Q: What does GGA-PBE give for a (11$\bar{2}$0) slab of Cd$_{2}$HgS$_{2}$Se (P3m1, #156) (film 8.5 angstroms in thickness)?
A: The IP is 5.78 eV.

Q: What does DFT-LDA give for a (11$\bar{2}$0) slab of ordered CdS$_{0.5}$Te$_{0.5}$ (R3m, #160) (film 8.9 angstroms in thickness)?
A: The IP is 5.65 eV.

Task: estimate the AM05 result for a (001) film of ZnP2 (about 14 Å thick).
Answer: IP 4.77 eV

Task: estimate the PBE+D3(BJ) result for a 2D form of Janus SSeSn (P3m1, #156) (N = 4 layers) (remark: doubtful).
Answer: IP 6.35 eV